DFT results

CaB6 in Pm-3m by r2SCAN meta-GGA => bulk-to-shear modulus ratio 1.68, v_l 10.6 km/s, shear sound velocity 6.12 km/s, average acoustic velocity 6.80 km/s, Θ_D 936 K, minimum lattice contribution to the thermal conductivity 2.7 W m-1 K-1; vs experiment: Debye temperature = 1085 K
C15H14BrMnN2O3S in P-1 by r2SCAN+rVV10 => formation enthalpy -0.21 eV per atom
NiAgSe2 in R-3m by r2SCAN meta-GGA => number of 4d electrons per silver atom in filled states 9.8, occupied Ag 4d band centre relative to E_F -4.15 eV, number of 3d electrons per nickel atom in filled states 8.6, occupied Ni 3d band centre relative to E_F -2.55 eV, number of 4p electrons per selenium atom in filled states 4.7, occupied Se 4p band centre relative to E_F -3.58 eV
SnInNb6 in Pm-3 by r2SCAN meta-GGA => electronic density of states at the Fermi level N(E_F) 1.49 per eV per atom